Calculated properties

Within HSE06, MgInAlO4 [R3m] (+2% uniaxial strain along [1-100], other dimensions held) is found to have a calculated E_g (direct) of 4.352 eV. YScGaN₃ [P3m1] was studied in PBE, where its lowest Γ-point phonon frequency excluding acoustic modes (imaginary reported as negative) equals 80.97 cm-1 and its ⟨ε_∞⟩ equals 9.673.